Calculated properties

According to r2SCAN meta-GGA, the (110) facet of RhCoBeO<sub>4</sub> (P4<sub>1</sub>22, #91) (spin polarization neglected) has a surface energy σ of 1.97 J/m².
At the r2SCAN meta-GGA level, Y<sub>4</sub>GeS<sub>4</sub> (C2/m, #12) shows a modulus of elasticity in shear of 38 GPa and a Young's modulus E of 95 GPa.
According to r2SCAN+U, AlBe<sub>3</sub>CuO<sub>5</sub> (P6<sub>3</sub>mc, #186) has a D<sub>calc</sub> of 4.10 g/cm^3 and an energy relative to competing phases of 5 meV atom⁻¹.
According to r2SCAN meta-GGA, the (110) facet of Pd<sub>7</sub>Sc (Fm-3m, #225) has a workfunction of 4.53 eV.
At the r2SCAN meta-GGA level, FeTiB<sub>6</sub> (Pmn2<sub>1</sub>, #31) shows a D<sub>calc</sub> of 4.56 g/cm^3, an energy relative to competing phases of 33 meV atom⁻¹, a crystal binding energy relative to isolated atoms of 6.26 eV/atom and a N(E<sub>F</sub>) of 0.17 per eV per atom.
According to r2SCAN+rVV10, AsTe<sub>2</sub> (C2/m, #12) has a volume per atom of 29.4 Å³/atom.
At the r2SCAN meta-GGA level, HfTaB4 (R3m) shows a theoretical bandgap energy of 0.00 eV.
According to r2SCAN meta-GGA, the (311) surface of La2FePd6 (Fm-3m) has a workfunction of 3.67 eV.